r2SCAN predicts that ScRhGa (P-62m) has a bare Drude plasma energy of 3.31 eV, a smallest eigenvalue of the unscreened plasma frequency tensor of 2.87 eV, a first (lowest) plasmon energy of 14.49 eV, a solar-weighted absorptance of an optically thick sample of 40 %, a visible light transmittance of a 10 nm film of 27 % and an energy width ΔE of the hyperbolic window of 0.00 eV.
r2SCAN gives RhPt2 (Immm) a bare Drude plasma energy of 7.43 eV, a smallest eigenvalue of the unscreened plasma frequency tensor of 7.21 eV, a plasmonic figure of merit −ε′/ε″ at 633 nm of 0.85, a solar-weighted absorptance of an optically thick sample of 22 %, a visible light transmittance of a 10 nm film of 14 % and an energy width ΔE of the hyperbolic window of 0.00 eV.
r2SCAN predicts that ScAg8 (I4/mmm) has a bare Drude plasma energy of 5.04 eV, a smallest eigenvalue of the unscreened plasma frequency tensor of 4.84 eV, a first (lowest) plasmon energy of 8.26 eV, a plasmonic figure of merit −ε′/ε″ at 633 nm of 0.97, a solar-weighted absorptance of an optically thick sample of 29 % and a visible light transmittance of a 10 nm film of 36 %.
r2SCAN predicts that NiPd (R-3m) has a bare Drude plasma energy of 6.38 eV, a smallest eigenvalue of the unscreened plasma frequency tensor of 5.55 eV, a plasmonic figure of merit −ε′/ε″ at 633 nm of 0.72, a solar-weighted absorptance of an optically thick sample of 29 %, a visible light transmittance of a 10 nm film of 20 % and an energy width ΔE of the hyperbolic window of 0.00 eV.
r2SCAN predicts that Sr2PdZnN (P21/m) has a bare Drude plasma energy of 3.28 eV, a smallest eigenvalue of the unscreened plasma frequency tensor of 1.61 eV, a first (lowest) plasmon energy of 9.76 eV, a solar-weighted absorptance of an optically thick sample of 58 %, a visible light transmittance of a 10 nm film of 39 % and an energy width ΔE of the hyperbolic window of 0.67 eV.
r2SCAN gives BaCu4As3 (P4/mmm) a bare Drude plasma energy of 4.37 eV, a smallest eigenvalue of the unscreened plasma frequency tensor of 3.37 eV, a first (lowest) plasmon energy of 13.31 eV, a plasmonic figure of merit −ε′/ε″ at 633 nm of 0.55, a solar-weighted absorptance of an optically thick sample of 48 % and a visible light transmittance of a 10 nm film of 62 %.
r2SCAN gives La2Pd4Sn3Ge (P-4m2) a bare Drude plasma energy of 4.47 eV, a smallest eigenvalue of the unscreened plasma frequency tensor of 2.99 eV, a first (lowest) plasmon energy of 12.47 eV, a plasmonic figure of merit −ε′/ε″ at 633 nm of 0.37, a solar-weighted absorptance of an optically thick sample of 41 % and a visible light transmittance of a 10 nm film of 39 %.
r2SCAN gives SrAg4Zn2 (I4/mmm) a bare Drude plasma energy of 5.57 eV, a smallest eigenvalue of the unscreened plasma frequency tensor of 5.45 eV, a first (lowest) plasmon energy of 7.22 eV, a plasmonic figure of merit −ε′/ε″ at 633 nm of 1.2, a solar-weighted absorptance of an optically thick sample of 25 % and a visible light transmittance of a 10 nm film of 30 %.